clean (110) facet of Mo, ethanethiol adsorbed, surface cell area 1.12 nm²; RPBE//r2SCAN+rVV10 (remark: not checked against measurements); energy of molecular adsorption, with negative values meaning bound: -0.87 eV
OH-terminated amorphous Al<sub>2</sub>O<sub>3</sub> (7.2 OH nm⁻²), MoF6 adsorbed on a full inhibitor layer of acetic acid (bound by AcOH + OH* → C2H3O2* + H2O; 5.4 per nm²), less one molecule per cell,, surface cell area 1.11 nm²; rev-vdW-DF2//r2SCAN+rVV10 (remark: not checked against measurements; one patch of a glass that a learned potential made; the reference layer relaxed to a lower form; the slab has a lower form); energy of molecular adsorption, with negative values meaning bound: -0.36 eV